Computed values

formula, symmetry, system, theory, remark, result
InGaZnO4, "P2/m, No. 10", "Mg_Zn–O_i complex, Ga and Zn ordered in rows, charge +2, C1 symmetry", r2SCAN, -, "minimum O-O bond distance at the defect site 1.447 angstrom; interatomic distance d_Mg–O from the defect Mg, averaged over 3 adjacent O atoms 1.938 angstrom; net spin magnetic moment 0 μ_B"
HfZrO4, "Pc, No. 7", "Si_Hf–O_i complex, polar orthorhombic phase, Hf and Zr in alternate (001) planes, charge 0, C1 symmetry", r2SCAN, the structure may be metastable in r2SCAN, "O–O bond length at the defect 1.433 angstrom; interatomic distance d_Si–O from the defect Si, averaged over 3 adjacent O atoms 1.774 angstrom; net spin magnetic moment 0 μ_B"
m-ZrO2, -, "Ti_Zr–O_i complex, charge 0, C1 symmetry", HSE06 at r²SCAN's lattice, the structure may be metastable in r2SCAN, O–O bond length at the defect 1.441 angstrom
amorphous Si3N4 with 4.3 NH2 and 4.3 NH per nm², -, "O atom (in O2; bonded to O, and to N of the surface) of reacted O2 (split into O (on N) and O (on Si)), coverage 0.86 per nm²", r²SCAN+rVV10, "one small patch, and a learned potential made the glass; the surface is metastable, as it has a lower form; other products may be lower", interatomic distance between bonded O atoms 1.62 angstrom; O–N bond length to the surface 1.32 angstrom; height relative to the topmost heavy atom of the surface before adsorption 0.2 angstrom
β-Ga2O3, -, "O_i center, charge 0, at a 3-fold site of O, C1 symmetry", r2SCAN, -, O–O bond length at the defect 1.445 angstrom; net spin magnetic moment 0 μ_B
α-quartz SiO2, "P3221, No. 154", "Zr_Si–O_i complex, charge 0, C1 symmetry", PBEsol at r²SCAN's lattice, -, O–O bond length at the defect 1.536 angstrom
amorphous Al2O3 with 7.2 OH per nm², -, "surface O atom (bonded to O and 2 Al; 1.9 Å below the adsorbate-free surface's top heavy atom) beside reacted XeF2 (split into Xe (with no bond to the surface) and 2 × F (on Al)), coverage 0.90 per nm²", r²SCAN+rVV10, "one small patch, and a learned potential made the glass; the surface is metastable, as it has a lower form; other products may be lower", interatomic distance between bonded O atoms 1.46 angstrom; shortest O–Al bond length 1.94 angstrom; maximum O–Al bond length 1.97 angstrom